Calculated properties

DFT (PBEsol) run on columbite-type tin dioxide (remark: doubtful: two programs disagree under PBEsol) finished: reflectance R at λ = 589 nm = 15.53 %, refractive index at 589 nm = 2.286, k at 193 nm = 0.729; vs expt.: SnO2 (P42/mnm): refractive index = 2 (at 589 nm)